Cu2PdO4 (Imma)
functional: r2SCAN+U
remark: the magnetic order is undecided
maximum atomic magnetic moment μ_max: 0.72 μ_B
saturation magnetic polarisation J_s: 0.31 T
energetic preference for ferromagnetism over the lowest-lying alternative ordering: 0.0 meV per magnetic atom

Pt2VO6 (C2/m)
functional: r2SCAN+U
maximum atomic magnetic moment μ_max: 0.86 μ_B
energetic preference for ferromagnetism over the lowest-lying alternative ordering: -3 meV per magnetic atom